Calculated properties

| Formula | System | Functional | Remark | ²⁷Al Fermi contact coupling A_iso [MHz] | ²⁷Al anisotropic hyperfine constant b (A∥ = a + 2b) [MHz] |
|---|---|---|---|---|---|
| α-aluminium oxide | Co_i, charge +2, spin 3/2, about Ci symmetry, nucleus: Al with 6 O at 1.83 to 2.03 Å, 3.69 Å from the atom with the most spin, mean of 2 alike | DD-PBE0 on HSE06 geometries | the isotropic part lacks core polarization | 1.48 | 0.52 |
| aluminum nitride (AlN) | Na_Al, charge +2, spin 1, about C3v symmetry, nucleus: Al with 4 N at 1.87 to 1.91 Å, 3.25 Å from the atom with the most spin, mean of 3 alike | PBEsol on HSE06 geometries | the ground state is unsure; may be spin-contaminated; the isotropic part lacks core polarization | 8.51 | 0.24 |